W-Co-Cu-Al compound W$_2$Co$_2$CuAl$_3$ [Pmmm] by EAM (force field) (remark: doubtful: it relaxed to a cell whose proportions differ from the given one's by over 8%) → lowest zone-center optical phonon frequency (negative if imaginary) 84.95 1/cm
zinc indium telluride ZnIn$_2$Te$_4$ [I$\bar{4}$], at a pressure of 3 GPa by GGA-PBEsol → lowest zone-center optical phonon frequency (negative if imaginary) 45.92 1/cm
RuPdPtNi [Pmmm] by SevenNet-0 (machine-learned potential) → lowest zone-center optical phonon frequency (negative if imaginary) -32.70 1/cm
Al-Cu compound Al$_2$Cu [P$\bar{3}$m1], +3% equibiaxial strain in (11$\bar{2}$0) by PET-OMat-S (machine-learned potential) → lowest zone-center optical phonon frequency (negative if imaginary) 134.7 1/cm
Al3NO3 [R-3m] by GGA-PBEsol → lowest zone-center optical phonon frequency (negative if imaginary) 225.4 1/cm, mean electronic dielectric constant ε$_∞$ 3.642
L12 LaPd$_3$ by GGA-PBE → lowest zone-center optical phonon frequency (negative if imaginary) 93.02 1/cm
rhombohedral KNbO3 [R3m], +1% uniaxial strain along [11-20] by GGA-PBE (remark: doubtful) → lowest zone-center optical phonon frequency (negative if imaginary) 151.9 1/cm
hexagonal BN, uniaxially strained by +1% along [1$\bar{1}$00] by GFN1-xTB (tight binding) → lowest zone-center optical phonon frequency (negative if imaginary) 17.78 1/cm
La2LuNbO7 [Ama2] by MACE-MPA-0 (machine-learned potential) → lowest zone-center optical phonon frequency (negative if imaginary) 31.45 1/cm
ordered Mg$_2$Sn$_{0.5}$Si$_{0.5}$O$_4$ [F$\bar{4}$3m] by rigid-ion Morse (force field) → lowest zone-center optical phonon frequency (negative if imaginary) 150.0 1/cm
tin sulfide SnS$_2$, nanosheet, +4% uniaxial strain along the shortest lattice vector by GGA-PBE → lowest zone-center optical phonon frequency (negative if imaginary) 168.7 1/cm
molybdenum nickel silicide MoNiSi [F$\bar{4}$3m], keeping the TaNiSi lattice by MACE-MPA-0 (machine-learned potential) → lowest zone-center optical phonon frequency (negative if imaginary) 158.8 1/cm